Computed values

At the MACE-MPA-0 (machine-learned potential) level, orthorhombic KTlCu₂Br₄ [I222, orthorhombic] shows a formation energy of -0.9 eV per atom. According to hybrid DFT (HSE06), tetragonal VAl₂W₃ [P4/mmm, tetragonal] has a calculated electronic band gap of 0.0 eV. According to AM05, cubic NiCu [Pm3̄m, cubic] has a density of states within about 0.2 eV of the Fermi energy of 1.570 states/eV per atom, an average Fermi velocity of 1.898 10⁵ m/s, a spin polarization near the Fermi level of -49.50 % and a maximum site-projected spin moment of 0.206 μB. According to PET-OMat-S (machine-learned potential), tetragonal In₃Ga₂AlSb₆ [P4̄m2, tetragonal] has a formation energy of -0.1 eV per atom. At the HSE06+D3(BJ) level, hexagonal NbSnS₂Se₂ [P6̄m2, hexagonal] (pressurized to 0.5 GPa) shows a calculated electronic band gap of 0.0 eV. At the hybrid DFT (HSE06) level, orthorhombic Pb₂HfOS₃ [Immm, orthorhombic] (fixed Ba₂HfOS₃ cell) (remark: doubtful: two programs disagree under PBEsol; without LO-TO splitting) shows a highest phonon wavenumber at q = 0 (without LO–TO splitting) of 359 1/cm. At the PET-OMat-S (machine-learned potential) level, Lu3ScB8 [P6/mmm] shows a Debye temperature from elastic constants of 670.0 K. At the DD-r2SCANH level, CsCdBiCl6 [P312] (on the lattice of TlCdBiCl6) shows a calculated direct band gap of 6.351 eV.